First-principles data

compound	symmetry	functional	isotropic shear modulus μ (Hill approximation) [GPa]	Young's modulus E in the Hill approximation [GPa]	highest phonon frequency at q = 0 for the cell used in the calculation [1/cm]	formation energy referenced to the R-3m phases of HfW<sub>2</sub>C<sub>2</sub> and TaW<sub>2</sub>C<sub>2</sub> [meV atom⁻¹]	Hill-averaged Poisson ratio	polycrystalline P-wave velocity [km s⁻¹]
HfTaW<sub>4</sub>C<sub>4</sub>	No. 10	PET-OMat-S (machine-learned potential)	102.5	275.3	678.3	-6.147	0.343	5.279